Computed values

AMSET without the carriers' screening of phonons (r2SCAN's bands fitted to HSE06's, with spin-orbit coupling) predicts that chalcopyrite MgGeAs2 has a Seebeck coefficient calculated with AMSET at 600 K and an electron concentration of 10¹⁹ cm⁻³ of -216 uV/K, a Fröhlich scattering rate for electrons in the pristine material at 600 K of 20.3 per ps, a relative contribution of polar optical phonons to electron scattering in the pure crystal at 600 K of 90 % and an n-type electrical conductivity from AMSET at a carrier density of 10¹⁹ cm⁻³ and T = 600 K of 317 S/cm. linear response in r2SCAN gives La3HgO2 (#71) an electron-phonon coupling constant λ of 0.53. r²SCAN predicts that Ba8ZrNb19O36 (#123) has a photon-energy span of the hyperbolic band of 0.41 eV, a CIE 1976 a,b chroma of 14, a CIE 1976 lightness (L*) of 65, an a* value of -2, a b* component in CIE L*a*b* color space of 14 and a smallest principal value of ħω_p of 0.49 eV. r²SCAN predicts that a (10-1) slab of Zr8C3O2 (#12) has a specific surface energy of 1.78 J/m2. PBEsol predicts that the (10-10) surface of Sc3IrAl3Si2 (P-62m) has a specific surface energy of 1.65 J/m2. DD-RSH-CAM with spin-orbit coupling predicts that Li4ZnTeO6 (C2) has a calculated difference between the lowest direct and fundamental band gaps (E_dir − Eg) in DD-RSH-CAM of 0.19 eV. r²SCAN gives a (10-1) slab of NaLiZn3O4 (#8) (remark: may be polar) a specific surface energy of 0.95 J/m2. r²SCAN predicts that X2-Sc2SiO5 has an ε_inf of 3.62, a lowest zone-centre optical mode frequency of 116 1/cm, a frequency of the highest optical mode at the Γ point (LO–TO splitting included) of 1051 1/cm, a mean polar phonon frequency of 230 1/cm and a smallest eigenvalue of the total (electronic + ionic) static dielectric tensor of 10.6. G₀W₀@r2SCAN, before the exciton gives AsPO5 (#19) a calculated G0W0 band gap without excitonic effects of 5.91 eV. r²SCAN gives a (130) slab of W3NiB3 (#63) (non-spin-polarized) a work function Φ of 4.97 eV. r2SCAN+rVV10 predicts that the (10-1) surface of GeAsTe3 (P21/m) has a work function Φ of 4.92 eV. r²SCAN predicts that Ti8N5 (P-4m2) has a shear modulus G of 105 GPa and an elastic modulus (E) of 271 GPa. r²SCAN predicts that Cd4ZnS5 (#160) has a κ_lat along the a axis at 300 K from the phonon Boltzmann equation in r2SCAN of 7.83 W/(m K), a b-axis lattice thermal conductivity at 300 K from the Boltzmann transport equation with r2SCAN of 7.83 W/(m K), a lattice thermal conductivity along the c axis at 300 K (BTE, r2SCAN) of 6.96 W/(m K), a phonon mean free path at 50% cumulative lattice thermal conductivity at 300 K (BTE, r2SCAN) of 107.0 nm, an average lattice thermal conductivity κL at 300 K without isotope scattering (Boltzmann transport equation, r2SCAN) of 7.79 W/(m K) and a relative weight of four-phonon processes in the scattering of heat-conducting phonons at 300 K (r2SCAN Boltzmann transport) of 27.5 %. strained cells' levels (r2SCAN, without spin-orbit coupling) predicts that Rb2Sn2S3 (#199) has a deformation potential constant for holes of 1.5 eV. r²SCAN predicts that BaSr8Ca4 (#87) has a K0 of 13 GPa. r2SCAN+U gives GaVO3 (#148) a heat of formation of -2.32 eV atom⁻¹.